DFT results

Within SevenNet-l3i5 (machine-learned potential), the (010) ordered Sn0.5Si0.5O2 surface [Cmmm, no. 65] (6.4 Å thin film) is found to have a surface energy of 0.95 J/m2. Within EAM (force field), the (110) γ-titanium aluminide surface (5.9 Å thin film) is found to have a surface energy of 1.17 J/m2. The (11-20) surface of Ga2AlSb3 [P3m1] (6.6 Å film) was studied in DFT-LDA (remark: doubtful: it includes the strain energy of another functional's geometry), where its surface energy equals 0.71 J/m2. the (110) inverse Heusler Mn2RuSi surface (4.1 Å thin film) was studied in DFT-LDA (remark: doubtful: it includes the strain energy of another functional's geometry), where its surface energy equals 3.36 J/m2. Within SCAN, the (010) surface of SrSiN2 [P21/c] (10.9 Å film) (remark: doubtful: it includes the strain energy of another functional's geometry) is found to have a surface energy of 1.68 J/m2. the (110) TeSe surface [P4/mmm, no. 123] (11.5 Å thin film) was studied in optB88-vdW, where its surface energy equals 0.35 J/m2. Within DFT (PBEsol), the (100) surface of MnP-type NiSi [Pnma] (10.2 Å film) is found to have a surface energy of 2.43 J/m2. The (001) surface of PtS2 [Pnnm] (5.5 Å film) was studied in DFT (PBEsol), where its surface energy equals 0.49 J/m2. the (010) PdCdO3 surface [Cc, no. 9] (7.1 Å thin film) was studied in DFT (PBE) (remark: doubtful: it includes the strain energy of another functional's geometry), where its surface energy equals 0.40 J/m2. The (001) surface plane of karrooite (magnesium dititanate) (5.1 Å thin film) was studied in rev-vdW-DF2 (remark: doubtful: it includes the strain energy of another functional's geometry), where its surface energy equals 1.41 J/m2. the (001) FeSi-type cobalt monogermanide surface (11.6 Å thin film) was studied in DFT (PBE), where its surface energy equals 1.30 J/m2. the (010) PdNiGe2 surface [Pmc2_1, no. 26] (18.0 Å thin film) was studied in DFT (PBEsol), where its surface energy equals 1.73 J/m2. the (11-20) GaAl2PAs2 surface [P3m1, no. 156] (5.9 Å thin film) was studied in PET-OMat-S (machine-learned potential), where its surface energy equals 0.74 J/m2. Within optB88-vdW, the (100) tetragonal molybdenum dioxide surface (4.7 Å thin film) (remark: doubtful: it includes the strain energy of another functional's geometry) is found to have a surface energy of 1.56 J/m2. The (10-10) surface of Sc2VN3 [P-3m1] (10.5 Å film) was studied in DFT-LDA, where its surface energy equals 2.86 J/m2. the (11-20) MgSnSb2 surface [R3m, no. 160] (9.3 Å thin film) was studied in SevenNet-0 (machine-learned potential), where its surface energy equals 0.32 J/m2.